First-principles data

Within PBE, W2SeO9 in Cmmm is found to have an energy of formation of -1.42 eV per atom. WTaSe3Te in P3m1 was studied in MS2 (remark: doubtful: it includes the strain energy of another functional's geometry), where its energy of formation equals -0.52 eV per atom.